- BaVC [P42/mmc]: r²SCAN max. atomic moment 1.87 Bohr magnetons, magnetization 0.00 T, spin polarization ratio at the Fermi energy (absolute value) 0.00 %, energy gain of the FM state over the most stable alternative spin configuration -168 meV per magnetic atom
- Co2O5V [No. 15]: r2SCAN+U max. atomic moment 2.90 Bohr magnetons, magnetization 0.00 T
- BBeCo3Fe [No. 5]: r²SCAN max. atomic moment 2.74 Bohr magnetons, magnetization 1.49 T, spin polarization ratio at the Fermi energy (absolute value) 47 %, energy gain of the FM state over the most stable alternative spin configuration 110 meV per magnetic atom
- AgFeMnO4 [No. 13]: r2SCANh max. atomic moment 3.97 Bohr magnetons, magnetization 0.26 T, energy gain of the FM state over the most stable alternative spin configuration -26 meV per magnetic atom
- B3Be21Fe4 [No. 166]: r²SCAN (remark: the magnetic order is undecided) max. atomic moment 2.19 Bohr magnetons, magnetization 0.10 T, spin polarization ratio at the Fermi energy (absolute value) 20 %
- GaGeMn2Th [No. 107]: r²SCAN max. atomic moment 3.65 Bohr magnetons, magnetization 0.00 T, spin polarization ratio at the Fermi energy (absolute value) 0.00 %, energy gain of the FM state over the most stable alternative spin configuration -62 meV per magnetic atom
- CoHfO3 [No. 62]: r2SCAN+U max. atomic moment 2.53 Bohr magnetons, magnetization 0.00 T, energy gain of the FM state over the most stable alternative spin configuration -30 meV per magnetic atom
- CrRu4Ga2Al [I41/amd]: r²SCAN max. atomic moment 2.42 Bohr magnetons, magnetization 0.15 T, spin polarization ratio at the Fermi energy (absolute value) 51 %, energy gain of the FM state over the most stable alternative spin configuration 15 meV per magnetic atom
- MoNbO4 [No. 65]: r2SCAN+U max. atomic moment 1.70 Bohr magnetons, magnetization 0.00 T, energy gain of the FM state over the most stable alternative spin configuration -69 meV per magnetic atom
- CoGaSn2Sb3 [P1]: r2SCAN+rVV10 (remark: the magnetic order is undecided) max. atomic moment 0.74 Bohr magnetons, magnetization 0.01 T, energy gain of the FM state over the most stable alternative spin configuration 0.0 meV per magnetic atom
- Hf2V5Ni3 [Pmma]: r²SCAN max. atomic moment 0.57 Bohr magnetons, magnetization 0.01 T, spin polarization ratio at the Fermi energy (absolute value) 1 %
- GeMn2Se6Ta [No. 12]: r2SCAN+rVV10 (remark: the magnetic order is undecided) max. atomic moment 4.35 Bohr magnetons, magnetization 0.06 T, spin polarization ratio at the Fermi energy (absolute value) 10 %, energy gain of the FM state over the most stable alternative spin configuration -61 meV per magnetic atom